Simulation summary

GaNiFe2 in F-43m by PBEsol+DMFT → largest lasting moment of a d shell in the paramagnet 2.376 μB, largest instantaneous moment of a d shell 2.642 μB
Ru2SiGe in Fm-3m, 1 + 1 superlattice by PBEsol → volume 13 Å³ per atom
Al2Ni in Fm-3m by LDA → density of states within about 0.4 eV of the Fermi level 0.421 states/eV per atom
AgAuCu4 in Amm2, 1 + 1 superlattice by r²SCAN → density of states within about 0.4 eV of the Fermi level 0.268 states/eV per atom
Ba2KRbP2 in P-4m2, (2,2) superlattice by r²SCAN → energy of formation -0.8 eV per atom
KCsCAs2 in Cm, (1,1) superlattice by LDA (remark: doubtful: it includes the strain energy of another functional's geometry) → energy of formation 0.1 eV per atom
GaPdCoSr in Pmm2, (1,1) superlattice by PBEsol → net moment 0.2 μB per atom
AgLi3H4Se2S2 in P1, (1,1) superlattice by LMBJ (remark: doubtful) → hole mass (harmonic mean over directions) 1.335 m_e
NiCoWMo in P4/nmm, (1,1) superlattice by PBEsol → energy of formation 0.0 eV per atom
GaAlCu2Te4 in I-4, (1,1) superlattice by r²SCAN → volume 27 Å³ per atom
Rh3Mg2In in P4/mmm by r²SCAN → density of states within about 0.4 eV of the Fermi level 0.441 states/eV per atom
GaAlIn2N2As2 in Pm, (1,1) superlattice by r²SCAN → density 5.541 g/cm³, mean distance to the nearest neighbour 2.116 Å, lattice constant a 6.147 Å, lattice constant b 3.766 Å, lattice constant c 6.526 Å, β of the conventional cell 90.02 °
GaAlAg2O4 in P-3m1, (1,1) superlattice by r²SCAN → mean electron mass 0.41 electron masses
Zn2Ni2SrBaGe4 in C222 by r²SCAN+rVV10 → energy of formation -0.4 eV per atom
chalcopyrite zinc tin diarsenide in I-42d by PBEsol → calculated band gap 0.0 eV [experimental value: band gap 0.7 eV]
epsilon-Cu3Sn in Pmmn by AM05 → calculated band gap 0.0 eV [experimental value: Cu3Sn (phase not stated): band gap 0 eV (a metal, no gap)]
AuAgSr2Ba2O4F2 in C2/m, (4,4) superlattice by PBEsol → mean electron mass 1.18 electron masses
GaAlCu2S4 in I-4, (1,1) superlattice by r²SCAN → volume 18 Å³ per atom
Ga2AuAgS4 in P2221, (2,2) superlattice by mTASK → mean electron mass 0.18 electron masses
D022 Ni3V by PBEsol → density of states within about 0.4 eV of the Fermi level 0.819 states/eV per atom
AlAuHf2 in I4/mmm by rVV10 → density of states within about 0.4 eV of the Fermi level 0.831 states/eV per atom
InAgSeTe in R3m by MS-PBEl (remark: doubtful: it includes the strain energy of another functional's geometry) → energy of formation -0.3 eV per atom
Rb2Sn2AsBi in P3m1 by LAK → volume 39 Å³ per atom
HgP2 in P63/mmc by HSE06 (remark: doubtful: it includes the strain energy of another functional's geometry) → energy of formation 0.0 eV per atom